| formula | space group | case | method | remark | density of states within about 0.2 eV of the Fermi level [states/eV per atom] | spin polarisation near the Fermi level [%] | largest spin moment on one atom [μB] |
|---|---|---|---|---|---|---|---|
| IrNi5 | P-62m | at 16 GPa | HSE06 | doubtful: the cells may be in different spin or electronic states, so their differences needn't come from the stated change | 0.350 | -37.76 | 0.917 |